{"compound": "Zr2Ti3Co4", "space_group": "P2_1/c, #14", "method": "r2SCAN meta-GGA", "N_4d(EF) of Zr in states/(eV·Zr atom)": 0.83, "N_3d(EF) of Ti in states/(eV·Ti atom)": 0.81, "N_3d(EF) of Co in states/(eV·Co atom)": 0.46}
{"compound": "La3SeS3", "space_group": "R-3, #148", "method": "r²SCAN+rVV10", "ħω_p (intraband, unscreened) [eV]": 1.99, "minimum principal-axis bare plasma energy ħω_p,min [eV]": 1.80, "lowest plasmon excitation energy [eV]": 1.29, "above-plasmon transparency window width [eV]": 0.00, "solar-weighted absorptance of an optically thick sample [%]": 77, "daylight transmittance of a 10 nm film [%]": 81}
{"compound": "C18H11N3O2", "space_group": "P1, #1", "method": "r²SCAN+rVV10 shifted to the HSE06 gap", "n∞": 2.06, "optical dielectric constant": 4.23, "real part of the complex refractive index at 589 nm": 3.07, "long-wavelength birefringence": 0.845, "birefringence value (Δn) at λ = 589 nm": 2.665, "photon energy at which the direct absorption coefficient reaches 1 μm⁻¹ [eV]": 1.93}
{"compound": "Cs3Tb2DyTe6", "space_group": "C2/m, #12", "method": "r²SCAN+rVV10", "b-axis hole mass mh,b [m0]": 0.37, "hole mass along the a-axis [m0]": 0.37, "out-of-plane hole effective mass (⊥ ab) [m0]": 2.7}